Calculated properties

Within r2SCAN (VASP), Al on Si's site at the single Shockley stacking fault (3,1) on (0001) in SiC (space group P63mc) (4H polytype, Zhdanov numbers counted towards the Si face, charge -1) (remark: not checked against measurements; uncertain by about 0.005 eV from the potential step across the fault) is found to have a segregation energy (on the site nearest the fault plane, negative if bound, from the bulk's hexagonal site, from the side of the polar fault on which the guest's energy is lower) of 0.012 eV and a segregation energy (on the lowest site near the fault, negative if bound, from the bulk's hexagonal site, from the side of the polar fault on which the guest's energy is lower) of -0.064 eV.
Li_Ru at the (111) CTB in Ru (space group Fm-3m, #225) was studied in RPBE on r2SCAN geometries (remark: not checked against measurements; the reference site may not be converged), where its E_seg at the site nearest the fault plane, negative for binding equals 0.012 eV and its ΔE_seg (most favorable site near the fault, negative = segregation favored) equals -0.117 eV.